compound, case, functional, remark, nuclear quadrupole coupling constant C_Q of ¹⁷O [MHz]
a-InGaZnO4 at a low density of 5.53 g/cm³, "O atom (bonded to 2 In and 1 Ga; 2.78 Å from the defect) at an O vacancy (charge +2; the missing O was bonded to 2 In and 2 Ga; nearest metals In at 2.3 Å, Ga at 2.5 Å, In at 2.6 Å, Ga at 3.0 Å and Ga at 3.3 Å)", LAK on r2SCAN geometries, such values missed their lab check; a learned potential made the glass, 5.17